## extra Ag atom in organosilicate glass (SiCOH) with one methyl group to three Si, charge state +2, ground-state site in each structural model, averaged over models
r2SCAN meta-GGA results
remark: the glass is a bond-switching model
Bader charge of Ag: 0.72 e
net magnetic moment (spin): 1 μB